* BiSeBr [Pnma, #62]: DFT (r2SCAN) conduction-band effective mass 0.35 m0
* CrSBr [Pmmn, #59]: DFT (LDA) V/N 20.9 Å³ per atom
* Cu3Au-type Pd₃Sn(111) surface, 13.8 Å thick: DFT-PBE E_vac − EF 4.82 eV
* CdZnSe₂ [P4̄m2, #115], neutral Zn vacancy (VZn), +3% biaxial (001) strain, 32-atom supercell, elemental reference states: WC (remark: doubtful: it includes the strain energy of another functional's geometry) E_form 3.06 eV